We ran PBEsol ΔSCF on r²SCAN+rVV10 geometries on a surface Al atom (bonded to 5 O, and to S of the adsorbate; 0.8 Å below the adsorbate-free surface's top heavy atom) beside the adsorbed product of the step OH* + EtSH → SEt* + H2O on hydroxylated (0001) surface of α-Al2O3 with a bridging OH density of 15.3 nm⁻² (coverage = 0.73/nm2) (remark: its lab check passed, but had no case like this; its calibration, in a metal, may not carry over; the product may have lower forms) and found that its Al 2p3/2 core-level binding energy (CLBE, from the surface's pre-adsorption vacuum level, aligned to one measured peak) is 77.48 eV.